Simulation summary

Calculations on gaseous YHCl2 (name: dichlorohydridoyttrium) with binary-encounter-Bethe (BEB) theory on G0W0 levels//ωB97X-D3(BJ) (remark: not checked against measurements) yield a peak total electron-impact ionization cross section of 12.1 Å² and an electron energy at the peak of the ionization cross section of 66 eV.

With binary-encounter-Bethe (BEB) theory on G0W0 levels//ωB97X-D3(BJ), we obtain for gaseous SnO(OH) (name: hydroxooxotin) (remark: this method missed its lab check) a peak total electron-impact ionization cross section of 7.46 Å².

With binary-encounter-Bethe (BEB) theory on G0W0 levels//ωB97X-D3(BJ), we obtain for gaseous OAc (name: the neutral radical of the acetato ligand) (remark: this method missed its lab check) a peak total electron-impact ionization cross section of 7.47 Å².

Calculations on gaseous AlCl(OH2) (name: aquachloroaluminium) with binary-encounter-Bethe (BEB) theory on Hartree-Fock orbitals with an ωB97M-V threshold (remark: this method missed its lab check) yield a peak total electron-impact ionization cross section of 9.10 Å².

Calculations on gaseous ZrCl3(OSiMe3) (name: trichloro(trimethylsiloxo)zirconium) with binary-encounter-Bethe (BEB) theory on G0W0 levels//ωB97X-D3(BJ) (remark: not checked against measurements) yield a peak total electron-impact ionization cross section of 28.2 Å² and an electron energy at the peak of the ionization cross section of 72 eV.

With binary-encounter-Bethe (BEB) theory on Hartree-Fock orbitals with an ωB97M-V threshold, we obtain for gaseous Sn(GeH3)Cl3 (name: trichloro(germyl)tin) (remark: this method missed its lab check) a peak total electron-impact ionization cross section of 16.6 Å².

With binary-encounter-Bethe (BEB) theory on G0W0 levels//ωB97X-D3(BJ), we obtain for gaseous SnEtCl3 (name: trichloro(ethyl)tin) (remark: this method missed its lab check) a peak total electron-impact ionization cross section of 19.5 Å².

Calculations on gaseous BH2(NCO) (name: (isocyanato)borane) with binary-encounter-Bethe (BEB) theory on G0W0 levels//ωB97X-D3(BJ) (remark: this method missed its lab check) yield a peak total electron-impact ionization cross section of 7.05 Å².

With binary-encounter-Bethe (BEB) theory on Hartree-Fock orbitals with an ωB97M-V threshold, we obtain for gaseous Mn(SiH3)(CO)5 (name: pentacarbonyl(silyl)manganese) (remark: not checked against measurements; its ionization threshold is unsure) a peak total electron-impact ionization cross section of 19.5 Å² and an electron energy at the peak of the ionization cross section of 93 eV.

Calculations on gaseous AlH2(NHtBu) (name: (tert-butylamido)dihydridoaluminium) with binary-encounter-Bethe (BEB) theory on Hartree-Fock orbitals with an ωB97M-V threshold (remark: this method missed its lab check) yield a peak total electron-impact ionization cross section of 16.5 Å².

With binary-encounter-Bethe (BEB) theory on G0W0 levels//ωB97X-D3(BJ), we obtain for gaseous GaCp3 (name: tris(cyclopentadienyl)gallium) (remark: this method missed its lab check) a peak total electron-impact ionization cross section of 40.4 Å².

Calculations on gaseous In(C5Me5) (name: (pentamethylcyclopentadienyl)indium) with binary-encounter-Bethe (BEB) theory on Hartree-Fock orbitals with an ωB97M-V threshold (remark: this method missed its lab check) yield a peak total electron-impact ionization cross section of 28.8 Å².

With binary-encounter-Bethe (BEB) theory on Hartree-Fock orbitals with an ωB97M-V threshold, we obtain for gaseous SiF2ClI (name: chlorodifluoroiodosilane) (remark: this method missed its lab check) a peak total electron-impact ionization cross section of 11.4 Å².

Calculations on gaseous InF3(thf) (name: trifluoro(tetrahydrofuran)indium) with binary-encounter-Bethe (BEB) theory on G0W0 levels//ωB97X-D3(BJ) (remark: this method missed its lab check) yield a peak total electron-impact ionization cross section of 18.9 Å².

Calculations on gaseous HfCl2(OiPr) (name: dichloro(isopropoxo)hafnium) with binary-encounter-Bethe (BEB) theory on G0W0 levels//ωB97X-D3(BJ) (remark: not checked against measurements) yield a peak total electron-impact ionization cross section of 21.7 Å² and an electron energy at the peak of the ionization cross section of 72 eV.

Calculations on gaseous SiMe(OMe) (name: methoxo(methyl)silicon) with binary-encounter-Bethe (BEB) theory on G0W0 levels//ωB97X-D3(BJ) (remark: this method missed its lab check) yield a peak total electron-impact ionization cross section of 11.6 Å².

With binary-encounter-Bethe (BEB) theory on Hartree-Fock orbitals with an ωB97M-V threshold, we obtain for gaseous Sb(CF3)2 (name: bis(trifluoromethyl)antimony) (remark: this method missed its lab check) a peak total electron-impact ionization cross section of 11.6 Å².

With binary-encounter-Bethe (BEB) theory on Hartree-Fock orbitals with an ωB97M-V threshold, we obtain for gaseous ZnCl(StBu) (name: (tert-butanethiolato)chlorozinc) (remark: this method missed its lab check) a peak total electron-impact ionization cross section of 19.4 Å².

Calculations on gaseous RuF(NH2) (name: amidofluororuthenium) with binary-encounter-Bethe (BEB) theory on G0W0 levels//ωB97X-D3(BJ) (remark: not checked against measurements) yield a peak total electron-impact ionization cross section of 10.0 Å² and an electron energy at the peak of the ionization cross section of 85 eV.

With binary-encounter-Bethe (BEB) theory on G0W0 levels//ωB97X-D3(BJ), we obtain for gaseous In(iPr-fmd)2 (name: bis(N,N'-diisopropylformamidinato)indium) (remark: this method missed its lab check) a peak total electron-impact ionization cross section of 55.0 Å².

Calculations on gaseous AlMe3(OMe2) (name: (dimethyl ether)trimethylaluminium) with binary-encounter-Bethe (BEB) theory on G0W0 levels//ωB97X-D3(BJ) (remark: this method missed its lab check) yield a peak total electron-impact ionization cross section of 21.3 Å².

Calculations on gaseous CHI3 (name: triiodomethane) with binary-encounter-Bethe (BEB) theory on G0W0 levels//ωB97X-D3(BJ) (remark: this method missed its lab check) yield a peak total electron-impact ionization cross section of 19.0 Å².

Calculations on gaseous BH2(iPr) (name: isopropylborane) with binary-encounter-Bethe (BEB) theory on G0W0 levels//ωB97X-D3(BJ) (remark: this method missed its lab check) yield a peak total electron-impact ionization cross section of 11.7 Å².

With binary-encounter-Bethe (BEB) theory on G0W0 levels//ωB97X-D3(BJ), we obtain for gaseous AlMe(dmae) (name: (2-dimethylaminoethoxo)(methyl)aluminium) (remark: this method missed its lab check) a peak total electron-impact ionization cross section of 22.1 Å².

With binary-encounter-Bethe (BEB) theory on G0W0 levels//ωB97X-D3(BJ), we obtain for gaseous SiH3O (name: siloxy radical) (remark: this method missed its lab check) a peak total electron-impact ionization cross section of 5.61 Å².

With binary-encounter-Bethe (BEB) theory on G0W0 levels//ωB97X-D3(BJ), we obtain for gaseous W(CO)2 (name: dicarbonyltungsten) (remark: not checked against measurements) a peak total electron-impact ionization cross section of 13.7 Å² and an electron energy at the peak of the ionization cross section of 72 eV.

With binary-encounter-Bethe (BEB) theory on G0W0 levels//ωB97X-D3(BJ), we obtain for gaseous Ti(iPr)(OMe)3 (name: isopropyltrimethoxotitanium) (remark: not checked against measurements) a peak total electron-impact ionization cross section of 28.2 Å² and an electron energy at the peak of the ionization cross section of 78 eV.

With binary-encounter-Bethe (BEB) theory on G0W0 levels//ωB97X-D3(BJ), we obtain for gaseous TiF4(NHMe2) (name: (dimethylamine)tetrafluorotitanium) (remark: not checked against measurements) a peak total electron-impact ionization cross section of 15.9 Å² and an electron energy at the peak of the ionization cross section of 99 eV.

Calculations on gaseous AlCl3(thf) (name: trichloro(tetrahydrofuran)aluminium) with binary-encounter-Bethe (BEB) theory on Hartree-Fock orbitals with an ωB97M-V threshold (remark: this method missed its lab check) yield a peak total electron-impact ionization cross section of 22.0 Å².

Calculations on gaseous TiEt4 (name: tetraethyltitanium) with binary-encounter-Bethe (BEB) theory on Hartree-Fock orbitals with an ωB97M-V threshold (remark: not checked against measurements) yield a peak total electron-impact ionization cross section of 27.2 Å² and an electron energy at the peak of the ionization cross section of 72 eV.

With binary-encounter-Bethe (BEB) theory on G0W0 levels//ωB97X-D3(BJ), we obtain for gaseous MeCHO (name: acetaldehyde) (remark: this method missed its lab check) a peak total electron-impact ionization cross section of 6.66 Å².

Calculations on gaseous GeCl(NH2) (name: amidochlorogermanium) with binary-encounter-Bethe (BEB) theory on Hartree-Fock orbitals with an ωB97M-V threshold (remark: this method missed its lab check) yield a peak total electron-impact ionization cross section of 9.14 Å².